First-principles data

r2SCAN with spin–orbit coupling predicts that conduction-band electrons in W3MoSe6S2 (P3m1) (remark: The undoped crystal's own electrons and holes change the coefficient by 10 μV/K or more up to 10¹⁸ per cm³ at 600 K and up to 10¹⁹ at 900 K, and the second set's often at heavier doping and lower temperature too. Those values hang on the gap, and on giving electrons and holes the same relaxation time. r2SCAN usually makes a gap too narrow. HSE06 gives these bands a gap of 0.78 eV) has a Seebeck coefficient at 600 K and a carrier concentration of 1e+18 cm⁻³ of -449 μV/K, a Seebeck coefficient at 600 K and a carrier concentration of 1e+19 cm⁻³ of -305 μV/K, a Seebeck coefficient at 600 K and a carrier concentration of 1e+20 cm⁻³ of -114 μV/K and a Seebeck coefficient at 600 K and a carrier concentration of 1e+21 cm⁻³ of -58 μV/K. DFT (r2SCAN) gives CdAs (Pbca) a largest ωLO among the polar modes of 205 cm⁻¹. DFT (r2SCAN) predicts that BiMg2O4 (Fd-3m) has an average vibrational frequency of the bismuth atoms of 126 cm⁻¹, an average vibrational frequency of the magnesium atoms of 318 cm⁻¹ and an average vibrational frequency of the oxygen atoms of 382 cm⁻¹. DFT (r2SCAN) gives L21-Ni2TiAl a max. phonon frequency of 358 cm⁻¹, an average phonon frequency ⟨ω⟩ of 206 cm⁻¹, a ΘD from the first moment of the phonon DOS of 395 K, a width of the largest phonon bandgap of 43 cm⁻¹, an E_ZPE of 38.3 meV/atom and a specific heat capacity at constant volume cV (T = 298 K) of 0.473 J/g·K. Experimentally, it has a Debye temperature of 411 K (Heusler).